- Mg2ZnO3 [I4/mmm], +4.5% [001]/[110] shear strain: PBEsol strain-induced change in total energy 7.310 meV/atom, shear stress τ 5.486 GPa
- Ga2AlSbAs2 [P3m1], uniaxially strained by -1% along [11-20]: PBE strain-induced change in total energy 0.560 meV/atom, stress along the uniaxial loading direction (positive for tension) -0.793 GPa